{"formula": "monoclinic Ba10Sn5Te14S6", "sg": "Pm, No. 6", "xc": "r2SCAN+rVV10", "⟨V_Bader⟩(Ba) [Å^3]": 29.2, "⟨V_Bader⟩(Sn) [Å^3]": 22.5, "⟨V_Bader⟩(Te) [Å^3]": 49.3, "⟨V_Bader⟩(S) [Å^3]": 33.0}
{"formula": "Ba2SrCaSb2O", "sg": "Immm", "xc": "r2SCAN+rVV10", "⟨V_Bader⟩(Ba) [Å^3]": 30.2, "⟨V_Bader⟩(Sr) [Å^3]": 18.6, "⟨V_Bader⟩(Ca) [Å^3]": 14.6, "⟨V_Bader⟩(Sb) [Å^3]": 54.3, "⟨V_Bader⟩(O) [Å^3]": 17.6}